DFT results

Task: estimate the PBE result for HfMgN2 (space group No. 166).
Answer: calculated density 8.39 g/cc and cohesive energy 6.02 eV atom⁻¹

Q: What does r²SCAN+rVV10 give for AgGaP2Se6 (space group P-31c)?
A: The calculated density is 5.03 g/cc, the signed distance to the hull of all other phases (positive above) is 6 meV atom⁻¹ and the cohesive energy is 3.22 eV atom⁻¹.
When AgGaP2Se6 (β, trigonal) is measured, the density is 5.05 g/cm³ (calculated from lattice parameters, X-ray density).